At the DFT-r2SCAN level, Ru7Rh2Ni (P3m1) shows an a of 2.696 angstrom, a cell length c of 21.12 angstrom, a D_calc of 12.14 g cm⁻³, a mean distance to the closest neighbouring atom of 2.602 angstrom, a minimum distance from Rh to its nearest neighbors of 2.580 angstrom and a distance from rhodium to the furthest atom in its first coordination sphere of 2.696 angstrom.